magnesium zinc oxide (MgZn3O4) (P3m1), Fe atom occupying a Zn lattice site (site 2 of 3), site fraction 1/12
functional: PBE+U
remark: doubtful: the moment doesn't fit the electron count, so bands are partly filled on this k-mesh
M_tot per cell: 4.5 μ_B
maximum site-projected spin moment: 3.944 μ_B

SiGe5N8 (Pm), C substituting for N (site 1 of 8), 1 in 16
functional: DFT (LDA)
M_tot per cell: 0.996 μ_B
maximum site-projected spin moment: 0.546 μ_B

sinoite (disilicon dinitride oxide), Ga atom occupying a Si lattice site, site fraction 1/12
functional: DFT-PBE
remark: doubtful
M_tot per cell: 0.193 μ_B
maximum site-projected spin moment: 0.032 μ_B

phenacite-type trigermanium tetranitride, neutral Ge monovacancy, 28 atoms/cell
functional: DFT-PBE
M_tot per cell: 4 μ_B
maximum site-projected spin moment: 0.718 μ_B